Calculated properties

## La2SF4 [P42/mnm]
r2SCAN results
energy above the ground-state hull: 6 meV/atom
cohesion energy: 6.10 eV per atom
mass density: 5.73 g/cm³

## C6H3ONCl4 [P-1]
r2SCAN+rVV10 results
main component V$_{zz}$ of the EFG tensor at O: -16.1 ×10²¹ V/m²
O quadrupolar asymmetry parameter η$_{Q}$: 0.01
O quadrupolar coupling constant C$_{Q}$ (absolute value): 9.99 MHz
O NQR frequency ν$_{NQR}$ (highest line): 3.00 MHz
main component V$_{zz}$ of the EFG tensor at N: -4.11 ×10²¹ V/m²
N quadrupolar asymmetry parameter η$_{Q}$: 0.55